amorphous InGaZnO4 (cooled at 3 K/ps), O atom (bonded to 2 In and 1 Zn at 1.88 to 2.05 Å), defect-free, quenched sample 4 by LAK on r²SCAN geometries (remark: such values missed their lab check; a learned potential made the glass) => ¹⁷O C_Q 4.70 MHz
amorphous 4:2:3 indium-gallium-zinc oxide, O atom (bonded to 3 In and 1 Zn at 1.87 to 2.27 Å), pristine, quenched model 1 by HSE06 on r²SCAN geometries (remark: such values missed their lab check; a learned potential made the glass) => ¹⁷O C_Q 1.44 MHz
amorphous 3:1:1 indium-gallium-zinc oxide, O atom (bonded to 2 In, 1 Ga and 1 Zn; 2.37 Å from the defect) at interstitial H (charge +1; as a hydroxyl; nearest metals In at 2.5 Å, In at 2.8 Å, In at 2.9 Å, In at 3.1 Å and In at 3.1 Å) by LAK on r²SCAN geometries (remark: such values missed their lab check; a learned potential made the glass; the sign means little, as η is near 1) => ¹⁷O C_Q -2.53 MHz
amorphous gallium-zinc oxide (1:2 Ga:Zn), O atom (bonded to 2 Ga and 2 Zn; 3.13 Å from the defect) at interstitial H (charge -1; as H on metal; nearest metals Ga at 1.5 Å, Zn at 2.2 Å, Zn at 2.3 Å, Zn at 2.9 Å and Zn at 3.4 Å) by HSE06 on r²SCAN geometries (remark: such values missed their lab check; a learned potential made the glass; usually not the lowest form at this charge) => ¹⁷O C_Q 2.81 MHz